DFT results

* low-density amorphous InGaZnO4 (4.75 g/cm³), O atom (bonded to 1 Ga and 2 Zn; 3.68 Å from the defect) at an O vacancy (charge 0; the missing O was bonded to 2 Ga and 1 Zn; nearest metals Ga at 2.1 Å, Ga at 2.4 Å, Zn at 2.6 Å, In at 3.6 Å and In at 3.6 Å): LAK on r²SCAN geometries (remark: such values missed their lab check; a learned potential made the glass) ¹⁷O NMR quadrupolar coupling parameter C_Q 4.48 MHz